Crystal  Space group  Functional  Remark  E_f [eV atom⁻¹]
orthorhombic LiO8  F222, No. 22  vdW-DF-cx  -  -0.65
CsKIn2Pb2  P4mm  SevenNet-0 (machine-learned potential)  -  -0.23
tetragonal Ti2Ni3Al  P4/mmm, No. 123  BLYP  doubtful: it includes the strain energy of another functional's geometry  -0.46
NbOBr2I  C2/m  HSE06+D3(BJ)  -  -1.51
hexagonal Ti3Zn  P63/mmc, No. 194  DFT (PBEsol)  -  -0.10
cubic InPd2Cu  Fm-3m, No. 225  HSE06 hybrid DFT  -  -0.57
trigonal CaH2S2  P-3m1, No. 164  rev-vdW-DF2  -  -1.00
trigonal HfV2S4Se2  P-3m1, No. 164  r2SCAN meta-GGA  doubtful: it includes the strain energy of another functional's geometry  -1.19
tetragonal ordered Sr0.5Ca0.5La2InN  I4/mmm, No. 139  HSE06 hybrid DFT  -  -0.88
monoclinic In2AuBi3  Cm, No. 8  PET-OMAD-S (machine-learned potential)  -  0.01
monoclinic Sc2BiS4  C2/m, No. 12  PET-OMat-S (machine-learned potential)  -  -1.35
monoclinic Zr6InGa2N3  C2/m, No. 12  optB86b-vdW  doubtful: it includes the strain energy of another functional's geometry  -1.22
monoclinic InGaAl2N3Sb  Pm, No. 6  r2SCAN meta-GGA  -  -0.47
tetragonal Co2PtNiAl2  P4mm, No. 99  PET-OMat-S (machine-learned potential)  -  -0.42
hexagonal Ti6AgSn2  P-62m, No. 189  optB88-vdW  doubtful: it includes the strain energy of another functional's geometry  -0.02
orthorhombic GeTa3C3Sn  Amm2, No. 38  SCAN  doubtful: it includes the strain energy of another functional's geometry  0.36